Formula, Space group, Functional, Remark, Result
Mg₃Mn₂FePt₆, Cmmm, r2SCAN, not the ground state, calculated density 12.91 g/cm³; ⟨dNN⟩ 2.691 Å; lattice constant a 4.138 Å; lattice parameter b 12.39 Å; c lattice constant 7.069 Å; mean nearest-neighbour (NN) distance of iron for a coordination number of 12 2.756 Å
RaPH, R3m, r2SCAN, doubtful: two programs disagree under PBEsol, highest Γ-point phonon frequency of the simulation cell 2221 1/cm